{"compound": "reactant adduct in the vapor-phase ligand-exchange step BCl(CH3)2 + Al(CH3)3 → B(CH3)3 + Al(CH3)2Cl", "system": "spin singlet", "method": "PBE0-D3(BJ)//ωB97X-D3(BJ)", "remark": "not checked against measurements", "enthalpy at 298 K relative to the separated reactants [kJ/mol]": -29.2}
{"compound": "aluminum nitride", "system": "(O_N + O_N) complex, charge -1, spin 1/2, about C1 symmetry, nucleus: Al with 4 N at 1.87 to 1.90 Å, 3.2 Å from the atom with the most spin", "method": "DD-PBE0 on HSE06 geometries", "remark": "this charge is never the stable one; the isotropic part lacks core polarization", "isotropic ²⁷Al hyperfine coupling a [MHz]": 28.4, "axial ²⁷Al hyperfine coupling b (A∥ = a + 2b) [MHz]": 1.49}